Crystal	Symmetry	Functional	Remark	Result
trigonal B1 Co12 Ir12 Mn2	P3	r²SCAN	-	volume per atom 12.7 A^3/atom
tetragonal Hf1 Ru4 Si2 Zr1	P4/mmm	r²SCAN	-	modulus of rigidity 118 GPa; tensile modulus 303 GPa
α-NiAs₂	-	r²SCAN	-	minimum swap energy ΔE_swap over pairs of unlike atoms 2.75 eV
monoclinic As1 Rh2 Sn1(011) surface	P2₁/m	r²SCAN	on (011), next to Rh	Ea(H₂* dissociation, r2SCAN) 0.04 eV; dissociative chemisorption energy of H₂ with fragments on neighbouring sites at the r²SCAN level -0.15 eV; r2SCAN transition-state energy for H₂ dissociation -0.09 eV